{"formula": "interstitial O at the Σ9 symmetric tilt grain boundary (221)[1-10] in RuAl (CsCl prototype)", "case": "energetically preferred site, 0.80 nm² of boundary area per solute atom", "xc": "r2SCAN", "shortest O-Al distance from the solute [angstrom]": 1.85, "shortest O-Ru distance from the solute [angstrom]": 2.11, "q_Bader of the O solute [e]": -1.44, "on-site moment of the O solute by Hirshfeld population analysis [μ_B]": 0.00, "Voronoi volume of the O solute [Å³]": 10.5}